Calculated properties

PBEsol predicts that Zr3CN2 (P-3m1) (+2% biaxial strain in the (0001) plane) has a relative change in the (0001) interplanar spacing of -1.300 %.
PBE gives SrSnHfZrO6 (R3m) (-0.5% biaxial strain in the (0001) plane) a relative change in the (0001) interplanar spacing of 0.439 %.
PBEsol gives MgCdZn2O4 (P3m1) (-0.75% biaxial strain in the (0001) plane) a relative change in the (0001) interplanar spacing of 0.750 %.
PBEsol predicts that MgSrSe2 (R-3m) ((0001) plane strained biaxially by -0.75%) has a relative change in the (0001) interplanar spacing of 0.563 %.
PBEsol predicts that rhombohedral Sb (R-3m) (-1% biaxial strain in the (0001) plane) has a relative change in the (0001) interplanar spacing of 1.131 %.
PBEsol predicts that Sn3Ge5 (P3m1) ((0001) plane strained biaxially by +0.5%) has a relative change in the (0001) interplanar spacing of -0.255 %.
r²SCAN+rVV10 predicts that Ge2SbInTe5 (P3m1) (+1.2% biaxial strain in the (0001) plane) has a relative change in the (0001) interplanar spacing of -1.561 %.
PBE gives VNbC2 (P-6m2) (-3% biaxial strain in the (0001) plane) a relative change in the (0001) interplanar spacing of 1.241 %.
PBE predicts that Li2SbOF5 (P31) (+1.6% biaxial strain in the (0001) plane) has a relative change in the (0001) interplanar spacing of -0.500 %.
PBE gives Ga2Cu9Au (P3m1) ((0001) plane strained biaxially by -0.8%) a relative change in the (0001) interplanar spacing of 0.813 %.
rev-vdW-DF2 predicts that Mo3WTe8 (P-6m2) ((0001) plane strained biaxially by +2.4%) has a relative change in the (0001) interplanar spacing of -1.242 %.
r2SCAN predicts that Ti2AlCuO6 (R3) ((0001) plane strained biaxially by -0.75%) has a relative change in the (0001) interplanar spacing of 0.585 %.
PBE gives Sn3SiGe4 (P3m1) ((0001) plane strained biaxially by +0.5%) a relative change in the (0001) interplanar spacing of -0.190 %.
PBE gives FeCo (P-6m2) ((0001) plane strained biaxially by -1%) a relative change in the (0001) interplanar spacing of 0.829 %.
PBE gives ilmenite-type TiNiO3 ((0001) plane strained biaxially by +1.2%) a relative change in the (0001) interplanar spacing of -1.056 %.
PBE predicts that Li2BiNbO6 (R-3) (-0.5% biaxial strain in the (0001) plane) has a relative change in the (0001) interplanar spacing of 0.431 %.
PBEsol gives Al2Ga3InN6 (P3m1) ((0001) plane strained biaxially by -1.5%) a relative change in the (0001) interplanar spacing of 0.800 %.
PBEsol predicts that NbTa2N3 (P-6) ((0001) plane strained biaxially by -0.5%) has a relative change in the (0001) interplanar spacing of 0.238 %.
PBEsol gives TiZrHfN3 (P3m1) ((0001) plane strained biaxially by +3%) a relative change in the (0001) interplanar spacing of -2.411 %.
PBE+D3(BJ) gives In3GaTeSe3 (P3m1) (-1.2% biaxial strain in the (0001) plane) a relative change in the (0001) interplanar spacing of 0.707 %.
PBEsol predicts that 27R-SiC ((0001) plane strained biaxially by -2.4%) has a relative change in the (0001) interplanar spacing of 0.532 %.
PBE predicts that NbMoN2 (P-3m1) (-0.8% biaxial strain in the (0001) plane) has a relative change in the (0001) interplanar spacing of 0.381 %.
rev-vdW-DF2 gives CdGe2SiTe5 (P3m1) ((0001) plane strained biaxially by -0.8%) a relative change in the (0001) interplanar spacing of 1.550 %.
PBE+D3(BJ) predicts that Ga3InSe2S2 (P3m1) ((0001) plane strained biaxially by +2%) has a relative change in the (0001) interplanar spacing of -1.203 %.
PBE gives Mn2SbPb (P-6m2) (+2% biaxial strain in the (0001) plane) a relative change in the (0001) interplanar spacing of -1.416 %.
PBEsol predicts that HfSiC2 (P63mc) (-0.75% biaxial strain in the (0001) plane) has a relative change in the (0001) interplanar spacing of 0.692 %.
PBE+D3(BJ) gives PtVSSe3 (P3m1) ((0001) plane strained biaxially by +1.6%) a relative change in the (0001) interplanar spacing of -1.711 %.
PBE gives YFe3 (R-3m) (-0.8% biaxial strain in the (0001) plane) a relative change in the (0001) interplanar spacing of 0.517 %.
PBEsol predicts that AgIr8La3 (R3m) ((0001) plane strained biaxially by -0.75%) has a relative change in the (0001) interplanar spacing of 0.606 %.
LDA predicts that MoNb5N6 (P-6m2) ((0001) plane strained biaxially by -3%) has a relative change in the (0001) interplanar spacing of 1.948 %.
PBE predicts that FeCuSe2 (P3m1) ((0001) plane strained biaxially by -0.75%) has a relative change in the (0001) interplanar spacing of 0.580 %.
PBE gives Ti3ZrN4 (R-3m) ((0001) plane strained biaxially by +1.5%) a relative change in the (0001) interplanar spacing of -1.095 %.